Computed values

When a lone Pd ad-atom on Mo(110) is calculated with r2SCAN+rVV10 (remark: this method missed its lab check on metal adatoms), the energy change on adsorbing an isolated atom on the surface (negative if bound) is -4.820 eV.

We ran optB88-vdW//rev-vdW-DF2 on the C(CC)CCHCHCHCH ring adsorbed on Ru(101̄5) (remark: the same calculation in rev-vdW-DF2 missed its lab check) and found that its formation energy with CH₄(g) and H₂(g) as reference states is 7.30 eV.

We ran DFT-PBEsol on W at the Ni position in MnP-type NiSi (space group Pnma) (remark: not checked against measurements) and found that its ΔE^f (hydrostatic, ΔV/V0 = -1.5%) is 163 meV, its ΔE^f (hydrostatic, ΔV/V0 = +1.5%) is -155 meV, its formation energy relative to the unstrained crystal at -2% biaxial strain in the (001) plane is 98 meV, its formation energy relative to the unstrained crystal at +2% biaxial strain in the (001) plane is -157 meV, its ΔEf at -1% strain under uniaxial stress along [100] is 72 meV and its ΔEf at +1% strain under uniaxial stress along [100] is -73 meV.

We ran LC-ωPBE-D3(BJ)/SMD//B3LYP-D4 on aqueous Si–N bond hydrolysis in the silicon nitride model cluster Si(NHSiH₃)₃-NH₂ with assistance from H₂PO₄⁻ (3 extra explicit H2O, [etchant] = 1 M, associative pathway) (remark: this method missed its lab check; in ωB97M-V/SMD it lies below a neighboring minimum, so is no barrier from that side) and found that its Gibbs free energy change ΔG on going from the separated reactants to the second TS (Si–N scission) at 25 °C is 6.9 kJ mol⁻¹.

When gaseous tBuOH (name: tert-butanol) is calculated with ωB97M-V//ωB97X-D3(BJ), the vertical ionization potential is 10.18 eV and the IP_ad is 9.60 eV.

We ran r2SCAN with semicore states on an O atom (bonded to 4 In at 2.11 to 2.29 Å) in In-Zn-O in the amorphous phase (In:Zn at. ratio 5:1) (defect-free, melt-quenched sample 2) (remark: such values missed their lab check; a learned potential made the glass) and found that its ¹⁷O quadrupole coupling constant (C_Q) is 3.10 MHz.

We ran PBE0-D3(BJ)//ωB97X-D3(BJ) on the polar dissociation of an isolated RhS₂ molecule to RhS⁺ and S⁻ by electron impact (remark: not checked against measurements; a ground state's spin is unsure; a species has a lower, rearranged form) and found that its reaction threshold energy from thermochemistry at 0 K is 9.40 eV.

When GaEt3 adsorbed on bare α-quartz SiO2(0001), closed by siloxane bridges (molecular adsorbate, areal density 0.70 nm⁻²) is calculated with HSE06-D3//r2SCAN+rVV10 (remark: not checked against measurements), the adsorption energy E_ads (negative = exothermic) is -0.76 eV.

When cubic NaCl-structured Ga₀.₇₅Sc₀.₂₅N with anion-site O (12.5% of anion sites) compensated by cation-site vacancies (4.17% of cation sites) (fully relaxed Ga₃₄Sc₁₂N₄₂O₆ supercell, one special quasi-random structure) is calculated with r2SCAN+rVV10 (remark: this method missed its lab check), the energy above the wurtzite phase is 382.3 meV per formula unit.

When polar orthorhombic (Pca21) Hf0.5Zr0.5O2 with Al on 12.5% of the cation sites and W on 6.25% of the cation sites (stress-free, one quasi-random Hf13Zr13Al4W2O64 cell) is calculated with r2SCAN+rVV10, the mean static k value at fixed strain is 26.9, the static k value along the long a-axis at fixed strain is 19.8, the low-frequency dielectric constant along [010], clamped cell is 30.3 and the static dielectric constant along the polar c axis at fixed strain is 30.7.

When polar orthorhombic (Pca21) HfO2 with Gd on 6.25% of the cation sites and compensating vacancies on 1.56% of the O sites ((001) film at +1% biaxial strain, one quasi-random Hf30Gd2O63 cell, single domain, axis 1 the long one and 3 along the polarization as counted from fluorite) is calculated with DFT (LDA) (remark: not checked against measurements), the stiffness matrix element C44 is 88 GPa, the stiffness matrix element C55 is 83 GPa and the stiffness matrix element C66 is 118 GPa.

We ran DFT-r2SCAN on an O atom (bonded to 3 In and 1 Zn at 2.07 to 2.34 Å) in amorphous multicomponent oxide with In, Ga and Zn cations in a mole ratio of 5:1:3 (defect-free, melt-quenched sample 2) (remark: such values missed their lab check; a learned potential made the glass) and found that its ¹⁷O quadrupole coupling constant (C_Q) is 4.04 MHz and its ηQ is 0.14.

We ran ωB97M-V//r2SCAN+rVV10 on the reaction O-H* + SiMe3(NMe2) → O-SiMe3* + HNMe2 (first ligand exchange) on hydroxyl-covered (0001) face of hexagonal La₂O₃ with an areal density of 10.0 OH nm⁻² (A = 1.20 nm² per surface cell) (remark: r2SCAN+rVV10 missed its lab check on barriers; a higher saddle may lie on the way) and found that its surface reaction barrier from the adsorbed reactant, E_act is 1.09 eV, its energy of the transition state above the separated reactants is 0.30 eV, its reverse activation energy from the adsorbed products is 2.07 eV and its overall activation energy, largest rise from any state to a later one, with desorption included is 1.09 eV.

When Te vacancy filled by OH in a freestanding 2H-MoTe₂ monolayer is calculated with r2SCAN+rVV10 (remark: the same atoms are lower as another defect; a lower bound, as the guest's own compounds aren't counted; not checked against measurements), the E_f (q = 0), Mo-rich, μ_O from O₂ gas and μ_H from H₂ gas is -1.45 eV and the E_f (q = 0), Te-rich, μ_O from O₂ gas and μ_H from H₂ gas is -1.12 eV.

We ran r2SCAN+rVV10 on acetic acid adsorbed on Si0.5Ge0.5(100)-(2×1), with one H on each dimer atom (coverage 0.82 per nm², reacted: C2H5O2 (with H from the surface, on Si)) (remark: not checked against measurements; one random arrangement of the alloy; other products may be lower) and found that its adsorption energy of the reacted state relative to the gas-phase molecule (negative if exothermic) is -1.12 eV.

When the Rh-rich antiphase boundary formed on (1 1 1) between domains of CsCl-type RhAl displaced by 1/2[1 1̄ 1] is calculated with DFT-r2SCAN, the circumradius of the largest empty Delaunay sphere through the nuclei is 1.74 Å.

When ZrTe (space group P-6m2) (r2SCAN structure) is calculated with PBEsol + Boltzmann transport with a constant mean free path (remark: not checked against measurements; its Fermi surface is small, so slight doping could change this greatly), the Δρ⊥/ρ0 (orbital, averaged over three axes, Bλ = 100 T·nm) is 4.0 %, the Δρ⊥/ρ0 (orbital, averaged over three axes, Bλ = 1000 T·nm) is 150 %, the orbital magnetoresistance with field parallel to current (average of three axes, B times mean free path = 100 T nm) is 1.1 % and the orbital magnetoresistance with field parallel to current (average of three axes, B times mean free path = 1000 T nm) is 10 %.

We ran LAK on r2SCAN geometries on a Ga atom (bonded to 4 O; 3.32 Å from the defect) at interstitial H (charge +1; as a hydroxyl; nearest metals Zn at 2.6 Å, Zn at 2.6 Å, In at 2.6 Å, Zn at 2.8 Å and Zn at 2.8 Å) in amorphous In-Ga-Zn oxide (In:Ga:Zn = 5:1:6) (remark: such values missed their lab check; a learned potential made the glass; includes a lasting rearrangement of the glass) and found that its C_Q(⁷¹Ga) is 17.9 MHz.

We ran ωB97M(2)//PBE0-D3(BJ) on the gas-phase reaction NiMe2(tmeda) → NiMe(tmeda) + Me (tmeda: tetramethylethylenediamine) (remark: far from the other functionals) and found that its bond dissociation enthalpy, ΔH_298 is 253.7 kJ mol⁻¹.

When an unsupported 6-cation-layer Hf₀.₅Zr₀.₅O₂ (110) slab cleaved from the tetragonal P42/nmc phase (indexed with a = 3.6 Å, b = 3.6 Å, c = 5.2 Å, alternating Hf/Zr layers, coverage of 2 HCl per 26 Å² surface cell on each side) is calculated with r2SCAN+rVV10 (remark: not checked against measurements; it may have no barrier to the lower form; only metastable), the average net cation charge from Bader analysis in cation layer 1 from the surface, mean of both surfaces is 2.63 e, the average net cation charge from Bader analysis in cation layer 2 from the surface, mean of both surfaces is 2.68 e and the average net cation charge from Bader analysis in cation layer 3 from the surface, mean of both surfaces is 2.68 e.

When an In atom (bonded to 3 C, and to N of the surface) of intact adsorbed InMe3 on TiN(100) (clean surface) (coverage 0.86 × 10¹⁴ cm⁻²) is calculated with PBEsol ΔSCF on r2SCAN+rVV10 geometries (remark: its lab check passed, but had no case like this; its calibration, in a metal, may not carry over; the hole is probably overscreened in this small cell), the Fermi-referenced In 3d5/2 XPS binding energy calibrated to a single measured peak is 444.86 eV.

We ran PBEsol ΔSCF on r2SCAN+rVV10 geometries on a surface Ge atom (bonded to 3 Ge, and to O of the adsorbate; 0.6 Å below the adsorbate-free surface's top heavy atom) beside intact adsorbed HCOOH on bare Ge(100), with buckled dimers (p(2×2)) (coverage 0.78 per nm²) (remark: a 3p hole stands in for the 3d one) and found that its Ge 3d5/2 core-electron binding energy (CEBE) from the adsorbate-free substrate's vacuum level on a scale anchored to one measured line is 34.27 eV and its binding energy offset of the germanium 3d5/2 photoemission peak from the substrate's own peak is 0.44 eV.

When NH3 adsorbed on bare β-Si3N4(10-10) (coverage 0.76 per nm², intact) is calculated with r2SCAN+rVV10, the shortest N-Si bond length between adsorbate and surface is 1.90 Å and the largest adsorption-induced change in N-H bond length is 0.007 Å.

We ran r2SCAN-D4//PBE0-D3(BJ) on the gas-phase reaction Mo(NEtMe)4 → MoH(NEtMe)3 + MeN=CHMe (remark: not checked against measurements; the saddle lies below the separated products; the products need a change of spin) and found that its ΔH‡ (298 K), one step is 79.2 kJ mol⁻¹.